Computed values

AuAgGa2 (Fm-3m), at 12 GPa by PET-OMAD-S (machine-learned potential) => atomic volume 15.2 A^3/atom